Calculations on butanethiol adsorbed on NH/TiN(111) (1 ML, adsorbed at the next-layer N sites) (0.93 nm² supercell) with r2SCAN+rVV10 yield a Δμ per cell on adsorption (positive for positive end outward) of -0.15 e Å, a Δφ on adsorption of 0.28 eV, a ΔZPE for adsorption of 0.03 eV and a ΔS_ads (harmonic, 250 °C, 1 bar) of -172 J/(mol K). With rev-vdW-DF2, we obtain for adsorbed SiH2CH3 on tetragonal MoSi2(112) (Si termination, 14.5 F/nm² preadsorbed) (surface cell area 1.24 nm²) (remark: this method missed its lab check on clean surfaces; the surface itself rearranges; the layer has a lower arrangement that the search missed; may include a further rebuilding of the surface) a formation energy (gas-phase references: CH4, SiH4, H2) of 0.24 eV and an adsorption energy penalty vs. the clean surface (positive = weaker binding) of 0.86 eV. With TASK, we obtain for interstitial H near the interface of amorphous SiO2 on amorphous InGaZnO4 (3.5 Å into the amorphous InGaZnO4 from interface 1, bonded to 1 O at charge +1, bonded to 1 Ga at charge -1) (remark: one site in one model; one charge is only metastable; the glass itself may hold the carrier; its depth differs with its charge; the same calculation in HSE06 missed its lab check) a (+1/-1) charge transition level above the VBM of amorphous InGaZnO4 of 2.77 eV. Calculations on NH2 adsorbed on H-terminated Si(111), with one H on each top Si atom (molecularly adsorbed at 0.87 per nm²) with r2SCAN+rVV10 (remark: at best metastable, as a reacted form is lower in r2SCAN+rVV10; a bond of the surface opens) yield a shortest interfacial N-Si bond, adsorbate N to substrate Si of 1.72 Å and a largest N-H bond length change, adsorbed minus free molecule of -0.021 Å. With DFT (r2SCAN), we obtain for an O atom (bonded to 2 In and 1 Ga at 1.81 to 2.20 Å) in a-InGaZnO4 model prepared by cooling at 3 K/ps (quenched, defect-free, sample ID 4) (remark: such values missed their lab check; a learned potential made the glass) a ¹⁷O C_Q of 3.60 MHz and an electric field gradient asymmetry parameter of 0.67. Calculations on bis(cyclopentadienyl)dimethylhafnium adsorbed on bare C54-phase TiSi2(001) (1.57 nm² supercell) with r2SCAN+rVV10 (remark: not checked against measurements; a lower, reacted state exists; the slab has a lower form) yield an adsorption energy for molecular (undissociated) adsorption, negative if favourable of -1.44 eV. With HSE06 on r2SCAN+rVV10 geometries, we obtain for a bilayer of MoSSe (S-Mo-Se from the bottom) on MoSSe (Se-Mo-S from the bottom) in AbA BaB stacking (sites labeled bottom to top, uppercase for anions and lowercase for cations) (remark: not checked against measurements) a Γ-point valence band edge referenced to the upper vacuum level of -5.129 eV, a layer-projected weight of the valence band maximum (VBM) on layer 1 from the bottom of 50 %, a layer-projected weight of the valence band maximum (VBM) on layer 2 from the bottom of 50 %, a CBM at K vs. vacuum (top surface) of -3.633 eV, a fraction of the CBM probability density in layer 1 from the bottom of 50 % and a fraction of the CBM probability density in layer 2 from the bottom of 50 %. With binary-encounter-Bethe (BEB) theory on Hartree-Fock orbitals with an ωB97M-V threshold, we obtain for gaseous TaCl3(NMe2) (name: trichloro(dimethylamido)tantalum) (remark: not checked against measurements; Hartree-Fock's electronic state may differ from DFT's) an electron-impact total ionization cross section (TICS) at 8 eV of 0.132 Å², an electron-impact total ionization cross section (TICS) at 10 eV of 0.390 Å², an electron-impact total ionization cross section (TICS) at 12 eV of 0.753 Å², an electron-impact total ionization cross section (TICS) at 15 eV of 2.49 Å², an electron-impact total ionization cross section (TICS) at 20 eV of 7.25 Å² and an electron-impact total ionization cross section (TICS) at 30 eV of 13.9 Å². Calculations on bis(ethylcyclopentadienyl)ruthenium adsorbed on a full inhibitor layer of acetic acid (bound by AcOH + OH* → C2H3O2* + H2O; 0.7 per nm²) on methylated amorphous SiO2 as a model for SiOCH, with 2.8 Si–CH3 nm⁻² and 1.4 OH nm⁻² (1.45 nm² supercell) with r2SCAN+rVV10 (remark: not checked against measurements; one patch of a glass that a learned potential made; the slab may have a lower form) yield an adsorption energy for molecular (undissociated) adsorption, negative if favourable of -0.69 eV. Calculations on Co(Me-amd)2 adsorbed on Co/Si-terminated CoSi(100) (Me-amd: N,N'-dimethylacetamidinate) with detailed balance with unit sticking on RPBE//rev-vdW-DF2 (remark: the same calculation in rev-vdW-DF2 missed its lab check on binding energies) yield a log10 k_des (s⁻¹) at 200 °C of -1.1, a log10 k_des (s⁻¹) at 300 °C of 3.2 and a log10 k_des (s⁻¹) at 400 °C of 6.2. With optB88-vdW//rev-vdW-DF2, we obtain for CH2CH on the (321) surface of molybdenum (remark: the same calculation in rev-vdW-DF2 missed its lab check; some starts fell apart, so it may be short-lived) a formation energy w.r.t. CH4(g) + H2(g) of 0.97 eV. With r2SCAN on r2SCAN+rVV10 geometries, we obtain for the reaction Si-H + NH3 → Si-NH2 + H2 of one molecule with one Si-H bond in amorphous SiC:H with a hydrogen content of 42 at.% (simulation cell Si40C44H60) (at one 1.49 Å bond picked as typical, with the attacked Si bonded to 1 H, 2 C and 1 Si, and the leaving H to 1 Si) (remark: not checked against measurements; the glass is a bond-switching model) an energy of the unreacted molecule adjacent to the bond vs. the isolated molecule and guest-free glass of 0.11 eV. Calculations on an O atom (bonded to 1 In, 1 Ga and 1 Zn; 2.55 Å from the defect) at an O vacancy holding two H (charge +2; as one H on metal and a hydroxyl; the missing O was bonded to 2 Ga and 1 Zn; nearest metals Ga at 1.8 Å, Zn at 1.9 Å, Ga at 2.0 Å, Ga at 3.2 Å and Ga at 3.4 Å) in amorphous In-Ga-Zn oxide (In:Ga:Zn = 1:1:4) with HSE06 on r2SCAN geometries (remark: such values missed their lab check; a learned potential made the glass) yield a ¹⁷O C_Q of -4.61 MHz. Calculations on an O atom (in O3Ru; bonded to Ru, and to Si of the surface) of reacted RuO4 (split into O3Ru (on Ni and Si) and O (on Si)) on bare (010) surface of NiSi (space group Pnma, b < a and b < c) (0.89 nm⁻² coverage) with r2SCAN+rVV10 (remark: the thin slab distorts; the surface is metastable, as it has a lower form; other products may be lower) yield a bond distance R(O–Ru) of 2.09 Å, a length of the O-Si bond to the substrate of 1.60 Å and a Δz above the uppermost heavy atom of the adsorbate-free surface of 1.5 Å. With transition-state theory on ωB97M(2)//PBE0-D3(BJ), we obtain for the gas-phase reaction Si(NHMe)4 → SiH(NHMe)3 + HN=CH2 (remark: not checked against measurements) a log10(k∞/s⁻¹) at 200 °C of -24.1, a log10(k∞/s⁻¹) at 300 °C of -17.6 and a log10(k∞/s⁻¹) at 400 °C of -13.0. With HSE06-D3(BJ) on r2SCAN+rVV10 geometries, we obtain for an antiparallel bilayer of HfSe2 in AbC AcB stacking (at +4% biaxial strain, sites lettered from the bottom, anions in capitals) (remark: not checked against measurements) a potential step ΔV (upper minus lower vacuum) of 24.1 mV.